Calculated properties

1. thermal ALD Rh on Rh(100), pulse sequence Rh(C5H5)(CO)2 → O₂, doses: 10 Pa for 2 s then 100 Pa for 10 s, with 5 s purges: a mean-field microkinetic model on rev-vdW-DF2 (worse than guessing on published processes) (remark: this model missed its lab check; the precursor already loosens a ligand as it lands; the model has no sink for the precursor's carbon, so any that stays limits growth; saturation is unsure, as dense layers rebuild the surface; no growth of Rh, with solid RhO2 favoured; that may be false, as this functional puts deposition too far uphill) net Rh growth per cycle (100 °C) 0.00 atoms/nm²